PBEsol run on a single W adatom on Ru(0001) with Mn in a quarter of its top layer (remark: the added element's arrangement is assumed) finished: distance to the closest Ru atom at the energetically most favorable site = 2.33 Å, adatom height at the lowest-energy site, relative to the outermost atom of the clean surface = 1.68 Å, QTAIM (Bader) charge at the minimum-energy site = 0.44 e, absolute Hirshfeld spin moment of the adatom at its most stable site = 0.04 μB